Computed values

double perovskite Ba2ScNbO6 (Fm-3m), Sr substituting for Sc, 1 in 4 | GGA-PBEsol | net spin moment of the cell: 1 μB | largest spin moment on one atom: 0.147 μB
SnSi4C5 (R3m, no. 160), neutral vacant Si site (VSi) (site 2 of 4), 40-atom supercell | GGA-PBE | net spin moment of the cell: 0.001 μB | largest spin moment on one atom: 0.001 μB
Ti2FeCuO6 (R3, no. 146), Ta on the Ti site (TaTi) (site 2 of 2), 1 out of 8 | GGA-PBE | net spin moment of the cell: 19 μB | largest spin moment on one atom: 3.790 μB
GeSi3O8 (Immm, no. 71), neutral vacant Si site (VSi) (site 1 of 2), 36-atom supercell | revPBE+D3(BJ) (remark: doubtful: the moment doesn't fit the electron count, so bands are partly filled on this k-mesh) | net spin moment of the cell: 2.363 μB | largest spin moment on one atom: 0.546 μB